First-principles data

- α-cristobalite SiO₂(101) at a hydroxyl coverage of 4.9 nm⁻² (one OH per silanol Si), reaction O-Ge(OEt)3* + NH3 → O-Ge(NH2)(OEt)2* + EtOH (co-reactant's ligand exchange; following O-H* + Ge(OEt)4 → O-Ge(OEt)3* + EtOH; the grafted Ge is bonded to one O of the surface), simulation cell of area 1.63 nm²: HSE06-D3(BJ)//r2SCAN+rVV10 (remark: not checked against measurements) reactant adsorption energy (negative if bound) -0.74 eV, E(separated products) − E(separated reactants) 0.44 eV, net energy change from isolated reactants to isolated products at the most favorable site examined 0.20 eV, energy of the adsorbed products relative to the separated reactants, prior to desorption -0.38 eV, energy cost of releasing the product molecule from the surface into the gas phase 0.82 eV
- initially bare Mo(100), then modified (added N: 15.2 per nm²), recoil ejection of N from the surface, kick along the outward normal to the N atom, which has 3 N-Mo bonds to the surface and is outermost, 0.79 nm² cell at 0 K: r2SCAN+rVV10 on r2SCAN geometries (remark: the same calculation in r2SCAN missed its lab check on differences between elements' cohesive energies) ΔE for removal of neutral N to infinity (all atoms frozen) 7.90 eV
- cleavage of the In–P bond by aqueous OH⁻ in the In(OH)₂(H₂O)-PH₂ cluster model of InP, 4 additional explicit water molecules, 1 M etchant, hydrolysis: ωB97M-V/SMD//B3LYP-D4 (remark: this method missed its lab check; the metal has fewer neighbors than in many solids, so may react far more easily than its film; the metal may hold too few waters; ωB97M-V's barriers on metals are below measured ones) gas-phase electronic contribution to the activation free energy at 25 °C 113.4 kJ/mol, continuum solvation correction ΔΔG_solv to the free-energy barrier at 25 °C -3.2 kJ/mol, ΔZPVE term in ΔG‡ (25 °C) -8.3 kJ/mol, thermal enthalpy correction to ΔG‡ (excluding ZPE) at 25 °C 1.4 kJ/mol, entropic contribution (−TΔS‡) to the Gibbs free energy of activation at 25 °C -3.2 kJ/mol
- amorphous In-Ga-Zn oxide (In:Ga:Zn = 3:1:1), O atom (bonded to 3 In and 1 Zn; 2.34 Å from the defect) at an O vacancy holding one H (charge +1; as H on metal; the missing O was bonded to 2 In, 1 Ga and 1 Zn; nearest metals Ga at 1.8 Å, Zn at 2.3 Å, In at 2.6 Å, In at 2.9 Å and In at 3.1 Å): HSE06 on r2SCAN geometries (remark: such values missed their lab check; a learned potential made the glass) nuclear quadrupole coupling constant C_Q of ¹⁷O 4.19 MHz
- Ru(EtCp)2 adsorbed on aminated monoclinic HfO2(001), with 3.8 bridging NH2 and 3.8 bridging OH per nm², coverage 0.95 per nm², intact: rev-vdW-DF2//r2SCAN+rVV10 (remark: not checked against measurements; the surface is metastable, as it has a lower form) binding energy to the surface (negative if bound) -0.78 eV
- hexagonal La₂O₃ in No. 164, Si substituting for La paired with N substituting for O, charge -1, spin 1/2, on the O site with 4 La at a mean 2.39 Å, about C1 symmetry, nucleus: La with 7 O at 2.33 to 2.85 Å, 3.76 Å from the atom with the most spin: hybrid DFT (HSE06) (remark: this charge is never the stable one; the cell is far too small for this state; the isotropic part lacks core polarization) isotropic hyperfine constant a_iso of ¹³⁹La 58.4 MHz, ¹³⁹La dipolar hyperfine term A_dip (A∥ = A_iso + 2A_dip) 5.42 MHz
- outward diffusion of O at the Si-terminated hexagonal MoSi2(10-11) surface, 1.4 O atoms/nm², from its most stable site up to 2.15 Å deep to that on the surface: RPBE on rescaled rev-vdW-DF2 geometries (remark: not checked against measurements; a host atom moved far off its site; the saddle leads to a state with a displaced host atom; not the effective barrier, as the route passes a lower minimum that would trap the atom) ETS − EIS without zero-point energy 0.07 eV
- amorphous indium zinc oxide with an atomic In:Zn ratio of 5:1, O atom (bonded to 4 In; 3.28 Å from the defect) at interstitial H (charge -1; as H on metal; nearest metals In at 1.7 Å, In at 2.5 Å, In at 3.1 Å, In at 3.3 Å and In at 3.4 Å): LAK on r2SCAN geometries (remark: such values missed their lab check; a learned potential made the glass; usually not the lowest form at this charge; includes a lasting rearrangement of the glass) nuclear quadrupole coupling constant C_Q of ¹⁷O 1.60 MHz
- amorphous indium gallium oxide with an atomic In:Ga ratio of 1:5, Ga atom (bonded to 4 O; 2.32 Å from the defect) at interstitial H (charge -1; as H on metal; nearest metals Ga at 1.7 Å, In at 1.8 Å, Ga at 2.3 Å, In at 2.8 Å and Ga at 3.6 Å): LAK on r2SCAN geometries (remark: such values missed their lab check; a learned potential made the glass; usually not the lowest form at this charge) ⁷¹Ga quadrupole coupling C_Q (eQV_zz/h) 23.4 MHz
- alpha-Al₂O₃, Ru in an interstitial position, charge 0, spin 1, about S6 symmetry, nucleus: Al with 6 O at 1.84 to 1.98 Å, 3.69 Å from the atom with the most spin, mean of 6 alike: r2SCAN on HSE06 geometries (remark: the ground state is unsure) aluminum-27 nuclear quadrupole coupling eQV_zz/h -5.11 MHz, net spin within the atom's Voronoi cell 0.003 electrons
- bare Al(111) surface, C atom (bonded to 3 H and N; one of 8 alike) of intact adsorbed Zr(NMe2)4, coverage 0.91 × 10¹⁴ cm⁻²: PBEsol ΔSCF on r2SCAN+rVV10 geometries (remark: not checked against measurements) core-level C 1s binding-energy shift (relative to C bonded to 3 H and N in gaseous Zr(NMe2)4, a mean over 8 such atoms, after adding the adsorbate-free surface's work function) -1.02 eV
- interstitial O atom in the vicinity of the a-HfO₂/a-In₂O₃ interface, 1.7 Å into the amorphous HfO2 from interface 2, bonded to 2 In + 1 O at charge +2, bonded to 2 Hf + 1 In at charge -2: DFT (r2SCAN) (remark: one site in one model; includes a wider rearrangement of the stack; the defect moves or rebonds away from this site; not converged with the cell's size; the same calculation in HSE06 missed its lab check) effective correlation energy U_eff at charge state -1 -1.52 eV
- intergranular diffusion of Re along the Σ9 (221)[1-10] symmetric tilt boundary in fcc Ir: DFT (PBEsol) (remark: the same calculation in r2SCAN missed its lab check; not relaxed in its magnetic state) energy change on segregation from the lowest-energy site in bulk Ir (negative if energetically favourable) -0.14 eV
- ScAl in No. 221, Os substituting for Sc, rich limits from the elemental reference phases or the onset of spontaneous vacancy formation, neglecting secondary compound phases: RPBE on r2SCAN geometries (remark: not checked against measurements) solution energy of Os under Sc-rich conditions, relative to bulk Os 0.96 eV, solution energy of Os under Al-rich conditions, relative to bulk Os 0.10 eV
- amorphous oxide with a metal composition of In:Ga:Zn = 5:1:3, Zn atom (neighbours O at 1.99, 2.01, 2.08, 2.11 and 2.20 Å; nearest metal Zn at 2.86 Å), quenched sample no. 5, free of defects: HSE06 ΔSCF on r2SCAN geometries (remark: not checked against measurements; a learned potential made the glass) core-electron binding energy shift ΔCEBE of Zn 2p from the Zn mean in the defect-free film -0.15 eV
- H-terminated Si₀.₅Ge₀.₅(100)-(2×1) (one H per dimer atom), Cl atom (in Cl3Ga; bonded to Ga; one of 2 alike) of reacted GaCl3 (inserted into a surface Ge-Si bond), coverage 0.82 × 10¹⁴ cm⁻²: HSE06 ΔSCF on r2SCAN+rVV10 geometries (remark: its lab check passed, but had no case like this; one random arrangement of the alloy; other products may be lower) Cl 2p3/2 BE (vs. E_vac of the adsorbate-free surface, one-point calibration to experiment) 203.13 eV
- PtF₅* dissociation to PtF₄* + F* at the (111) surface of platinum: RPBE//rev-vdW-DF2 intrinsic activation energy of the surface step, from the adsorbed reactant 0.59 eV
- reaction Ti(CH3)2(Cp)* → Ti(CH3)(Cp)* + CH3* on Si-terminated TiSi(210) (axes b < c < a): harmonic transition-state theory on r2SCAN+rVV10//rev-vdW-DF2 (remark: the same calculation in rev-vdW-DF2 missed its lab check on barriers) log10(kf/s⁻¹) at 200 °C 6.6, log10(kf/s⁻¹) at 300 °C 7.7, log10(kf/s⁻¹) at 400 °C 8.5, log10(k_rev/s⁻¹) at 300 °C, per site at unit coverages 5.8
- gas-phase ligand exchange SiCl(CH3)3 + SiCl(CH3)3 → SiCl2(CH3)2 + Si(CH3)4: transition-state theory with Eckart tunneling on ωB97M-V//ωB97X-D3(BJ) (remark: not checked against measurements; one step's saddle wasn't found in DFT) log10 of the reaction efficiency k/k_coll at 100 °C in the high-pressure limit -37.3, log10 of the reaction efficiency k/k_coll at 200 °C in the high-pressure limit -30.6, log10 of the reaction efficiency k/k_coll at 300 °C in the high-pressure limit -26.3, log10 of the reaction efficiency k/k_coll at 400 °C in the high-pressure limit -23.2
- amorphous Ga-Zn oxide (Ga:Zn = 2:1), O atom (bonded to 1 Ga and 3 Zn; 2.39 Å from the defect) at interstitial H (charge -1; as H on metal; nearest metals Ga at 1.7 Å, Ga at 1.8 Å, Zn at 2.7 Å, Zn at 3.0 Å and Ga at 3.1 Å): DFT (r2SCAN) (remark: such values missed their lab check; a learned potential made the glass; usually not the lowest form at this charge) nuclear quadrupole coupling constant C_Q of ¹⁷O 2.05 MHz, η (EFG) 0.18
- amorphous In-Ga oxide (In:Ga = 1:2), In atom (with a share of the trapped electrons; neighbours O at 2.06, 2.28, 2.43 and 2.48 Å; nearest metal Ga at 2.70 Å; 1.53 Å from the defect) at an O vacancy (charge 0; the missing O was bonded to 1 In and 2 Ga; nearest metals Ga at 1.5 Å, In at 1.5 Å, Ga at 2.5 Å, Ga at 3.3 Å and In at 3.4 Å): HSE06 ΔSCF on r2SCAN geometries (remark: not checked against measurements; a learned potential made the glass) core-electron binding energy shift ΔCEBE of In 3d from the In mean in the defect-free film -0.16 eV
- amorphous gallium zinc oxide with an atomic Ga:Zn ratio of 1:5, Zn atom (with a share of the trapped electrons; neighbours O at 2.02, 2.05 and 2.19 Å; nearest metal Zn at 2.45 Å; 3.25 Å from the defect) at an O vacancy holding one H (charge -1; as H on metal; the missing O was bonded to 2 Ga and 1 Zn; nearest metals Ga at 1.6 Å, Zn at 2.0 Å, Ga at 2.9 Å, Zn at 3.0 Å and Zn at 3.3 Å): LAK on r2SCAN geometries (remark: such values missed their lab check; a learned potential made the glass; metals trap two of the electrons, and in HSE06 such forms are almost never as stable as charge +1) QCC C_Q for Zn-67 21.0 MHz, η (EFG) 0.81
- NiAl₃ in No. 62, cementite-type, c < a < b, (110) plane sheared toward [001], other stresses relaxed: DFT (r2SCAN) (remark: not checked against measurements; the crystal gives way abruptly) engineering shear strain γ at the ideal shear strength 13.1 %
- Ga substituting for Hf near the a-HfO₂/a-In₃GaZn₂O₈ interface, 5.8 Å deep in the a-HfO₂ layer measured from interface 1, bonded to 6 O: DFT (r2SCAN) (remark: one site in one model; involves a charge at which the stack's own anions bond to each other; the same calculation in HSE06 missed its lab check) effective correlation energy U_eff at charge state 0 -0.65 eV